1. α-cristobalite SiO2(101) surface with 4.9 single silanol groups per nm², Si atom (in C3H7O2Si; bonded to O and 2 C, and to O of the surface) of the adsorbed product of the step O-SiMe2(NMe2)* + HCOOH → O-SiMe2(O2CH)* + HNMe2 (earlier: SiMe2(NMe2)2 binds at O-H and loses NMe2 as HNMe2), adsorbate coverage of 0.61 per nm²: PBEsol ΔSCF on r2SCAN+rVV10 geometries (remark: not checked against measurements; the product may have lower forms) Si 2p3/2 XPS peak shift in binding energy, referenced to the Si site bonded to 2 N and 2 C in SiMe2(NMe2)2 gas 1.87 eV
2. interstitially incorporated Y in amorphous Si4O5N2, averaged over cells with only the lowest-energy site of each counted: PBEsol on r2SCAN geometries (remark: not checked against measurements; a learned potential made the glass) (+3/+1) transition level above the valence band 0.64 eV
3. gas-phase dissociation MeCHO → CH2CHO + H, parent molecule: acetaldehyde: CCSD(T)//ωB97X-D3(BJ) (remark: not checked against measurements) dissociation energy at 0 K 4.06 eV
4. cyclo[CH2CH2CH2CHCH](ads) on NiSi2(111), Si-terminated: rev-vdW-DF2 ΔE_ZPE upon adsorption 0.04 eV, net Bader charge of the adsorbate -1.12 e, Δφ on adsorption at 1.15 nm² per adsorbate -0.41 eV, upper end of the adsorbate's harmonic vibrational spectrum 2989 cm-1
5. an O vacancy in amorphous In-Ga-Zn oxide (In:Ga:Zn = 1:2:1), mean over samples: HISS + transition-state theory with r2SCAN prefactors (remark: a learned potential made the glass; not checked against measurements) lg(D / cm² s⁻¹) at 100 °C for q = +2 -23.9, lg(D / cm² s⁻¹) at 200 °C for q = +2 -19.1, lg(D / cm² s⁻¹) at 300 °C for q = +2 -16.0, lg(D / cm² s⁻¹) at 400 °C for q = +2 -13.8
6. the reaction Ir(CH2CCH2)* → Ir* + CH2CCH2* on Ir(111): RPBE//rev-vdW-DF2 activation barrier relative to the adsorbed reactant 0.69 eV
7. amorphous InGaZnO4 of low density (4.75 g/cm³), Ga atom (bonded to 4 O at 1.83 to 1.87 Å), defect-free, quenched sample 7: r2SCAN with semicore states (remark: such values missed their lab check; a learned potential made the glass) ⁷¹Ga quadrupole coupling C_Q (eQV_zz/h) 12.9 MHz
8. CO adsorbed on Ni/Si-terminated NiSi(010) (axes b < a < c): rev-vdW-DF2 (remark: this method missed its lab check) adsorption energy ΔE_ads (exothermic negative) -1.24 eV, E_form (ref. CH4(g), H2O(g), H2(g)) 1.52 eV
9. CH3CO* → CH3* + CO* on Mo(111): r2SCAN+rVV10//rev-vdW-DF2 (remark: the same calculation in rev-vdW-DF2 missed its lab check) activation barrier relative to the adsorbed reactant 0.69 eV
10. O vacancy in amorphous HfO2 stack with TaN(001) electrodes and 4.8 extra O per nm², 2.0 Å from the outermost atomic plane of the electrode at interface 1, coordinated by 2 Hf and 1 Ta, 8.0×10¹³ cm⁻²: r²SCAN (remark: one site in one model; includes another atom's leaving its site; only metastable here) number of electrons the electrode gains from the defect, from Bader analysis 1.16, minimum distance across the vacancy between its Ta and Hf neighbors 3.66 Å
11. near-interface O vacancy in the nitrided SiO2/4H-SiC system on the polar (0001) and (000-1) faces, 4.3 Å into the amorphous SiO2 film, measured from interface 2 (C-polar (000-1) surface of 4H-SiC in contact with nitrided SiO2), site with 2-fold coordination to Si: TASK (remark: one site in one model; one charge is only metastable; the same calculation in HSE06 missed its lab check) thermodynamic transition level ε(+1/0) relative to the 4H-SiC valence band maximum -0.74 eV
12. SiClCH3(a) → SiCH3(a) + Cl(a) on the Co(0001) facet: r2SCAN+rVV10//rev-vdW-DF2 (remark: not checked against measurements) ΔE of reaction with adsorbates at infinite separation -0.54 eV
13. CoSi2(111) without adsorbates, its outer trilayer consisting of one Co plane between two Si planes, Sn atom (bonded to 4 N, and to Co and Si of the surface) of intact adsorbed Sn(NMe2)4, adsorbate coverage of 0.91 per nm²: RPBE ΔSCF on r2SCAN+rVV10 geometries (remark: not checked against measurements; partly dissociated, with a bond stretched by over 18%; at best metastable, as a reacted form is lower) core-level Sn 3d5/2 binding-energy shift (relative to Sn bonded to 4 N in gaseous Sn(NMe2)4, after adding the adsorbate-free surface's work function) -0.23 eV
14. cleavage of oxygen from surface-bound MoOI3, with MoI3 and O both staying adsorbed, on tetragonal MoSi2(112) terminated by silicon: harmonic transition-state theory on r2SCAN+rVV10//rev-vdW-DF2 (remark: the same calculation in rev-vdW-DF2 missed its lab check on barriers; the saddle has no imaginary mode on a rigid slab; further bonds break past the saddle) log10 k_fwd (s⁻¹) at 200 °C 10.7, log10 k_fwd (s⁻¹) at 300 °C 11.0, log10 k_fwd (s⁻¹) at 400 °C 11.2, 300 °C reverse rate constant per site at unit coverages, log10(k/s⁻¹) 4.2
15. clean W(110), triisobutylaluminium adsorbed, 1.48 nm² of surface per supercell: r2SCAN+rVV10 d_min(C_molecule–W_surface) 2.57 Å, Δd_max(C–H)/d0 upon adsorption 5 %, q_Bader of the adsorbed molecule -0.10 e
16. gas-phase reaction AlCl2(iPr-amd) → AlCl2 + iPr-amd, iPr-amd: N,N'-diisopropylacetamidinato: PBE0-D3(BJ) Al-N internuclear distance to the outgoing ligand in the undissociated reactant 1.893 Å, overall Wiberg-Mayer bond order between the leaving ligand and the rest of the complex 1.00, q_Bader(LG), reactant (LG = leaving group) -0.78 e, electronic dissociation energy with fragments kept at their geometries in the reactant 563 kJ/mol